Simulation summary

reaction Rh(Me-amd)(CO)2* + H* → Rh(CO)2* + HMe-amd* on Rh(111) precovered with 10.2 H per nm², 1.57 nm² cell, HMe-amd: N,N'-dimethylacetamidine, Me-amd: N,N'-dimethylacetamidinate / r2SCAN+rVV10//rev-vdW-DF2 (remark: the same calculation in rev-vdW-DF2 missed its lab check on clean surfaces' barriers; a ligand is bound by another atom than usual; the barrier may be far too high, as the path may not begin at the reactant's lowest pose; DFT didn't follow the whole path; the slab's lower magnetic state isn't used) / activation barrier from the separately adsorbed reactants 1.26 eV
AlH(CH<sub>3</sub>)<sub>2</sub>_ads + CuCl_ads → AlH(CH<sub>3</sub>)<sub>2</sub>Cl_ads + Cu_ads on mixed Al/Cu-terminated θ-CuAl<sub>2</sub>(101) / RPBE//rev-vdW-DF2 (remark: further bonds break past the saddle) / activation barrier from the separately adsorbed reactants 0.25 eV
reaction Ni(CH2CHCH2)(Cp)* + H* → Ni(Cp)* + CH3CHCH2* on Ni(111) / r2SCAN+rVV10//rev-vdW-DF2 (remark: the same calculation in rev-vdW-DF2 missed its lab check; the program warned about an electronic state; the path may rise further; only an estimate, as no saddle converged) / activation barrier from the separately adsorbed reactants 0.97 eV
surface step NH<sub>3</sub>* + O* → NH<sub>2</sub>* + OH* on the Sc/Si-terminated (010) surface of ScSi, indexed with axes c < a < b / optB88-vdW//rev-vdW-DF2 (remark: the same calculation in rev-vdW-DF2 missed its lab check; a lower minimum lies just before the saddle) / activation barrier from the separately adsorbed reactants 0.39 eV
CH<sub>2</sub>CHCCCHCHC* + O* -> CHCHCCCHCHC* + OH* on Ir (100) / optB88-vdW//rev-vdW-DF2 (remark: the same calculation in rev-vdW-DF2 missed its lab check) / activation barrier from the separately adsorbed reactants 1.17 eV
reaction PtCl2(CO)2* + H* → PtCl(CO)2* + HCl* on Si-terminated PtSi(011) (axes b < a < c) precovered with 2.5 H per nm², lateral cell area: 1.58 nm² / RPBE//rev-vdW-DF2 (remark: a pose with a barely broken bond is lower; an adsorbed state may be short-lived; it may split as it lands; the barrier may be too high, as the path starts above the reactants' lowest state) / activation barrier from the separately adsorbed reactants 1.04 eV
reaction Ru(tmm)(CO)3* + O* → Ru(CH2C(CH)CH2)(CO)3* + OH* on Ru(10-15) precovered with 8.9 O per nm², 1.69 nm² cell, tmm: trimethylenemethane / r2SCAN+rVV10//rev-vdW-DF2 (remark: the same calculation in rev-vdW-DF2 missed its lab check on clean surfaces' barriers; the layer rearranges into a higher form than its reference, and a lower one may exist; an adsorbed state may be short-lived; the layer rearranges into a lower form than its reference; the layer has a lower arrangement that the search missed; the barrier may be far too high, as the path may not begin at the reactant's lowest pose; the search may have missed a lower arrangement of the layer) / activation barrier from the separately adsorbed reactants 1.87 eV
HfBr<sub>2</sub>* + H* → HfBr* + HBr* on HfN(100) (Hf/N termination) / RPBE//rev-vdW-DF2 (remark: a lower path, on which other bonds change too, may exist; freeing the products takes more than this barrier; a reactant or product has no intact minimum) / activation barrier from the separately adsorbed reactants 3.32 eV